With r2SCAN, we obtain for CRu₂Y₂Zn₂ (space group C2/m, No. 12) an unscreened free-carrier plasma energy ħω_p of 3.70 eV, a lowest principal unscreened plasma frequency of 2.80 eV, an energy of the lowest plasmon mode of 14.42 eV, an opaque-surface solar absorptance α_sol of 43 %, a daylight transmittance of a 10 nm film of 22 % and a spectral extent of optical hyperbolicity of 0.00 eV. Calculations on Sc8CoAl2 (space group Immm) with r2SCAN yield a Sc 3d orbital occupancy per atom of 1.9, an occupied Sc 3d band centre relative to EF of -1.36 eV, a Co 3d orbital occupancy per atom of 7.9, an occupied Co 3d band centre relative to EF of -2.15 eV, an Al 3p orbital occupancy per atom of 2.9 and an occupied Al 3p band centre relative to EF of -1.93 eV.